Calculated properties

Sr2CaAu4Ga3 [P-4m2] was studied in r2SCAN, where its first-neighbor distance r(Au–Ga) equals 2.55 Å, its first-neighbor distance r(Ca–Au) equals 2.88 Å and its first-neighbor distance r(Sr–Au) equals 3.41 Å. Within r2SCAN, Hf3ZrAl2 [Fmm2] is found to have a shortest Al–Al distance of 2.64 Å, a first-neighbor distance r(Hf–Al) of 2.90 Å and a first-neighbor distance r(Hf–Zr) of 2.90 Å. Within r2SCAN, Nb5RhIr4 [P4/mmm] is found to have a first-neighbor distance r(Nb–Ir) of 2.79 Å and a first-neighbor distance r(Nb–Rh) of 2.79 Å. Within r2SCAN, Cu2Au4Ga [I4/mmm] is found to have a first-neighbor distance r(Au–Ga) of 2.67 Å and a first-neighbor distance r(Cu–Au) of 2.67 Å. KFeB4O6F3 [P21/c] was studied in r2SCAN+U, where its first-neighbor distance r(B–O) equals 1.37 Å, its first-neighbor distance r(B–F) equals 1.44 Å, its first-neighbor distance r(Fe–O) equals 2.11 Å and its first-neighbor distance r(K–F) equals 2.72 Å. Within r2SCAN+rVV10, Cs2La2ZrSe6 [C2/m] is found to have a first-neighbor distance r(Zr–Se) of 2.73 Å, a first-neighbor distance r(La–Se) of 3.00 Å and a first-neighbor distance r(Cs–Se) of 3.57 Å. Within r2SCAN, Mg5Pd4Pt [P4/mmm] is found to have a first-neighbor distance r(Mg–Pt) of 2.72 Å and a first-neighbor distance r(Mg–Pd) of 2.73 Å. Within r2SCAN, Ag6OF4 [Cc] is found to have a first-neighbor distance r(Ag–O) of 2.04 Å and a first-neighbor distance r(Ag–F) of 2.09 Å. Ca2Ta2VO8 [C2/c] was studied in r2SCAN+U, where its first-neighbor distance r(Ta–O) equals 1.86 Å, its first-neighbor distance r(V–O) equals 2.14 Å and its first-neighbor distance r(Ca–O) equals 2.20 Å. VCo2Cu [Fm-3m] was studied in r2SCAN, where its first-neighbor distance r(Co–Cu) equals 2.46 Å and its first-neighbor distance r(V–Co) equals 2.46 Å. Within r2SCAN+rVV10, CaHgGa2Cl8 [R-3] is found to have a first-neighbor distance r(Ga–Cl) of 2.12 Å, a first-neighbor distance r(Ca–Cl) of 2.75 Å and a first-neighbor distance r(Hg–Cl) of 3.66 Å. Mg2RhAl3 [P63/mmc] was studied in r2SCAN, where its first-neighbor distance r(Rh–Al) equals 2.58 Å and its first-neighbor distance r(Mg–Al) equals 3.00 Å.